{"formula": "Au₂NiMo", "sg": "#99", "xc": "r2SCAN", "imaginary part of the interband dielectric function at 0.5 eV": 98, "imaginary part of the interband dielectric function at 0.75 eV": 73, "imaginary part of the interband dielectric function at 1 eV": 59, "imaginary part of the interband dielectric function at 1.25 eV": 41, "imaginary part of the interband dielectric function at 1.5 eV": 32, "imaginary part of the interband dielectric function at 2 eV": 22}
{"formula": "Pd₇Ca₃P₄", "sg": "#12", "xc": "r2SCAN", "imaginary part of the interband dielectric function at 3 eV": 9.6, "imaginary part of the interband dielectric function at 5 eV": 5.8}
{"formula": "Ni₂Zr₃Y₂", "sg": "#12", "xc": "r2SCAN", "imaginary part of the interband dielectric function at 3 eV": 13, "imaginary part of the interband dielectric function at 5 eV": 6.7}
{"formula": "hexagonal SnMn₃", "xc": "r2SCAN", "imaginary part of the interband dielectric function at 0.5 eV": 85, "imaginary part of the interband dielectric function at 0.75 eV": 53, "imaginary part of the interband dielectric function at 1 eV": 33, "imaginary part of the interband dielectric function at 1.25 eV": 27, "imaginary part of the interband dielectric function at 1.5 eV": 24, "imaginary part of the interband dielectric function at 2 eV": 18}
{"formula": "SnZnSr", "sg": "#194", "xc": "r2SCAN", "imaginary part of the interband dielectric function at 0.5 eV": 3.5, "imaginary part of the interband dielectric function at 0.75 eV": 0.18, "imaginary part of the interband dielectric function at 1 eV": 0.61, "imaginary part of the interband dielectric function at 1.25 eV": 32, "imaginary part of the interband dielectric function at 1.5 eV": 21, "imaginary part of the interband dielectric function at 2 eV": 29}
{"formula": "PdBi", "sg": "P63/mmc", "xc": "r2SCAN", "imaginary part of the interband dielectric function at 3 eV": 9.9, "imaginary part of the interband dielectric function at 5 eV": 4.9}
{"formula": "Mo₃V₁₃", "sg": "#38", "xc": "r2SCAN", "imaginary part of the interband dielectric function at 0.5 eV": 71, "imaginary part of the interband dielectric function at 0.75 eV": 30, "imaginary part of the interband dielectric function at 1 eV": 23, "imaginary part of the interband dielectric function at 1.25 eV": 23, "imaginary part of the interband dielectric function at 1.5 eV": 24, "imaginary part of the interband dielectric function at 2 eV": 25}
{"formula": "GaIrCa₄", "sg": "#15", "xc": "r2SCAN", "imaginary part of the interband dielectric function at 3 eV": 6.2, "imaginary part of the interband dielectric function at 5 eV": 4.5}
{"formula": "SnTa₂Zr", "sg": "#63", "xc": "r2SCAN", "imaginary part of the interband dielectric function at 0.5 eV": 53, "imaginary part of the interband dielectric function at 0.75 eV": 40, "imaginary part of the interband dielectric function at 1 eV": 26, "imaginary part of the interband dielectric function at 1.25 eV": 23, "imaginary part of the interband dielectric function at 1.5 eV": 27, "imaginary part of the interband dielectric function at 2 eV": 21}
{"formula": "Ru2ZrGa", "sg": "Fm-3m", "xc": "r2SCAN", "imaginary part of the interband dielectric function at 3 eV": 16, "imaginary part of the interband dielectric function at 5 eV": 13}
{"formula": "Pd₈Sc₂Te", "sg": "#123", "xc": "r2SCAN", "imaginary part of the interband dielectric function at 3 eV": 18, "imaginary part of the interband dielectric function at 5 eV": 6.3}
{"formula": "AlIrNiSc", "sg": "#216", "xc": "r2SCAN", "imaginary part of the interband dielectric function at 0.5 eV": 38, "imaginary part of the interband dielectric function at 0.75 eV": 53, "imaginary part of the interband dielectric function at 1 eV": 30, "imaginary part of the interband dielectric function at 1.25 eV": 16, "imaginary part of the interband dielectric function at 1.5 eV": 12, "imaginary part of the interband dielectric function at 2 eV": 8.8}
{"formula": "ZnNi₂La₂", "sg": "#15", "xc": "r2SCAN", "imaginary part of the interband dielectric function at 0.5 eV": 85, "imaginary part of the interband dielectric function at 0.75 eV": 55, "imaginary part of the interband dielectric function at 1 eV": 42, "imaginary part of the interband dielectric function at 1.25 eV": 37, "imaginary part of the interband dielectric function at 1.5 eV": 31, "imaginary part of the interband dielectric function at 2 eV": 22}
{"formula": "LaPtCuAl2", "sg": "P4/nmm", "xc": "r2SCAN", "imaginary part of the interband dielectric function at 3 eV": 6.7, "imaginary part of the interband dielectric function at 5 eV": 7.8}
{"formula": "AgScLa₄", "sg": "#123", "xc": "r2SCAN", "imaginary part of the interband dielectric function at 3 eV": 8.7, "imaginary part of the interband dielectric function at 5 eV": 4.1}
{"formula": "YPtCuGa2", "sg": "P4/nmm", "xc": "r2SCAN", "imaginary part of the interband dielectric function at 3 eV": 8.0, "imaginary part of the interband dielectric function at 5 eV": 7.9}